{"compound": "rhombohedral Y5Zr3N8", "space_group": "R-3m", "system": "neutral point defect V(Zr), 32-atom cell", "method": "LDA", "density of states within about 0.4 eV of the Fermi level [states/eV per atom]": 0.122}
{"compound": "Sc2Pd5Al", "space_group": "Pbam", "system": "neutral N interstitial, 32-atom cell", "method": "PBEsol", "density of states within about 0.4 eV of the Fermi level [states/eV per atom]": 0.408}
{"compound": "tetragonal MnPdAl2", "space_group": "P4/mmm", "system": "neutral point defect Al(Mn), 32-atom cell", "method": "AM05", "density of states within about 0.4 eV of the Fermi level [states/eV per atom]": 0.496, "spin polarisation near the Fermi level [%]": -18.26, "net spin moment of the cell [μB]": 15.81, "largest spin moment on one atom [μB]": 2.450}
{"compound": "tetragonal zirconium monosulfide", "space_group": "P4/nmm", "system": "point defect Sc(Zr), 1 in 16", "method": "LDA", "density of states within about 0.4 eV of the Fermi level [states/eV per atom]": 0.614}
{"compound": "tetragonal MoPt2Cu", "space_group": "P4/mmm", "system": "point defect Nb(Mo), 1 in 8", "method": "OFR2", "density of states within about 0.4 eV of the Fermi level [states/eV per atom]": 0.606}
{"compound": "Zr4BN3", "space_group": "Pm-3m", "method": "r²SCAN", "density of states within about 0.4 eV of the Fermi level [states/eV per atom]": 0.288}
{"compound": "cubic Pd2AgZn", "space_group": "Fm-3m", "system": "neutral point defect Pd(Ag), 32-atom cell", "method": "LDA", "density of states within about 0.4 eV of the Fermi level [states/eV per atom]": 0.261}
{"compound": "tetragonal SrPdGe3", "space_group": "I4mm", "system": "point defect Au(Pd), 1 in 5", "method": "r²SCAN", "density of states within about 0.4 eV of the Fermi level [states/eV per atom]": 0.308}
{"compound": "trigonal Nb2CSe2", "space_group": "P-3m1", "method": "OFR2", "density of states within about 0.4 eV of the Fermi level [states/eV per atom]": 0.243}
{"compound": "hexagonal Hf3PtCu2Zn3", "space_group": "P-62m", "system": "point defect Cd(Zn), 16.7% Cd", "method": "LAK", "density of states within about 0.4 eV of the Fermi level [states/eV per atom]": 0.592}
{"compound": "AgNi5Te8", "space_group": "I-4m2", "method": "HSEsol", "density of states within about 0.4 eV of the Fermi level [states/eV per atom]": 0.499}
{"compound": "orthorhombic ordered Mg0.5Cd0.5CuO2", "space_group": "Cmmm", "method": "HSE06", "remark": "doubtful: a missing or small moment may come from starting with too little spin, or none", "density of states within about 0.4 eV of the Fermi level [states/eV per atom]": 0.313}
{"compound": "Zr3CoNiSi3", "space_group": "Amm2", "system": "Fe substituting for Ni, 1 in 6", "method": "r2SCAN+rVV10", "density of states within about 0.4 eV of the Fermi level [states/eV per atom]": 0.674}
{"compound": "monoclinic Y5ScNi2Zn4", "space_group": "C2/m", "method": "r²SCAN", "density of states within about 0.4 eV of the Fermi level [states/eV per atom]": 0.637, "shear modulus (Hill average) [GPa]": 38.10, "Young's modulus (Hill average) [GPa]": 97.53, "Poisson's ratio (Hill average)": 0.280, "longitudinal speed of sound in a polycrystal [km/s]": 4.635, "transverse speed of sound in a polycrystal [km/s]": 2.563}
{"compound": "hexagonal Ni3InSn2", "space_group": "P6/mmm", "method": "HSE06", "density of states within about 0.4 eV of the Fermi level [states/eV per atom]": 0.278}
{"compound": "Sr2RuGa", "space_group": "R3m", "method": "r2SCAN+D3(BJ)-ATM", "density of states within about 0.4 eV of the Fermi level [states/eV per atom]": 0.652}
{"compound": "orthorhombic ReMoAu10", "space_group": "Imm2", "method": "r²SCAN", "density of states within about 0.4 eV of the Fermi level [states/eV per atom]": 0.526, "spin polarisation near the Fermi level [%]": 21.05, "largest spin moment on one atom [μB]": 1.606, "energy of mixing from MoAu5 and ReAu5 in the P-62m structure [meV/atom]": 3.138}
{"compound": "tetragonal Fe2Ir9Rh", "space_group": "P4/mmm", "system": "neutral point defect V(Rh), 48-atom cell", "method": "PBEsol", "remark": "doubtful: the cell isn't fully relaxed", "density of states within about 0.4 eV of the Fermi level [states/eV per atom]": 1.094, "spin polarisation near the Fermi level [%]": 9.67, "net spin moment of the cell [μB]": 7.351, "largest spin moment on one atom [μB]": 2.243}
{"compound": "hexagonal Ta2W2MoN5", "space_group": "P-6m2", "method": "OFR2", "density of states within about 0.4 eV of the Fermi level [states/eV per atom]": 0.380}
{"compound": "tetragonal Ca2AgZn4Ge3", "space_group": "P-4m2", "method": "HSEsol", "density of states within about 0.4 eV of the Fermi level [states/eV per atom]": 0.210}
{"compound": "TaNb2Mo2W", "space_group": "C2/m", "method": "PBEsol", "density of states within about 0.4 eV of the Fermi level [states/eV per atom]": 0.698, "energy of mixing from TaNb2Mo3 and TaNb2W3 in the P2/m structure [meV/atom]": -1.160}
{"compound": "trigonal dititanium nitride", "space_group": "P-3m1", "method": "r²SCAN", "density of states within about 0.4 eV of the Fermi level [states/eV per atom]": 0.753}
{"compound": "hexagonal Hf2W2C3Si", "space_group": "P63/mmc", "system": "point defect Nb(W), 25% Nb", "method": "vdW-DF-cx", "density of states within about 0.4 eV of the Fermi level [states/eV per atom]": 0.343}
{"compound": "trigonal Sc6Sn2Si", "space_group": "P31m", "system": "point defect Nb(Sc) (12-fold site), 1 in 18", "method": "SOGGA", "density of states within about 0.4 eV of the Fermi level [states/eV per atom]": 1.260}